First-principles data

Within PBEsol on rescaled r2SCAN geometries, a freestanding NW (wire axis ∥ [100], D = 0.47 nm) of TiSi2 (Fddd, #70) (with a the shortest axis and c the longest, 6 atoms per repeat, as Ti2Si4, in a competing spin state with moments of up to 0.34 μB that sum to 0.34 μB) (remark: not checked against measurements; partly reconstructed from the ideal cut; another spin state competes) is found to have a ballistic conductance per unit cross-sectional area along the wire at 300 K of 0.860 ×10¹⁵ S/m².

A freestanding NW (wire axis ∥ [110], D = 0.48 nm) of Ag (Fm-3m, #225) (3 atoms per repeat, in a competing spin state with moments of up to 0.03 μB that sum to 0.09 μB) was studied in r2SCAN meta-GGA (remark: not checked against measurements; another spin state competes), where its ballistic conductance per unit cross-sectional area along the wire at 300 K equals 1.30 ×10¹⁵ S/m².

A freestanding NW (wire axis ∥ [100], D = 0.65 nm) of ScAl3 (Pm-3m, #221) (8 atoms per repeat, as Al6Sc2, in a competing spin state with moments of up to 0.09 μB that sum to 0.16 μB) was studied in r2SCAN meta-GGA (remark: not checked against measurements; another spin state competes), where its ballistic conductance per unit cross-sectional area along the wire at 300 K equals 0.713 ×10¹⁵ S/m².

Within r2SCAN meta-GGA, a freestanding NW (wire axis ∥ [10-10], D = 0.57 nm) of TaN (P-6m2, #187) (12 atoms per repeat, as Ta6N6, in a competing nonmagnetic state) (remark: not checked against measurements; not relaxed again in its lowest spin state; another spin state competes; the magnetic state may be spurious) is found to have a ballistic conductance per unit cross-sectional area along the wire at 300 K of 0.0097 ×10¹⁵ S/m².